Within LAK on r2SCAN geometries, an In atom (neighbours O at 2.07, 2.08 and 2.15 Å; nearest metal Ga at 2.93 Å; 1.99 Å from the defect) with the most spin in its sphere at an O vacancy with one H 2.5 Å away (charge 0; as H on metal; the missing O was bonded to 1 In, 1 Ga and 1 Zn; the metals nearest to the vacant site are In at 2.0 Å, Zn at 2.2 Å, In at 2.6 Å, Ga at 3.1 Å and Zn at 3.1 Å) in InGaZnO4 in a low-density amorphous state at 5.24 g/cm³ (remark: a learned potential made the glass; this form is never the stable one in HSE06) is found to have a s-projected atomic spin population (PAW sphere) of 0.142 electrons, an atomic p spin population (PAW sphere) of 0.126 electrons and a spin-up minus spin-down d occupation in the atom's PAW sphere of -0.006 electrons.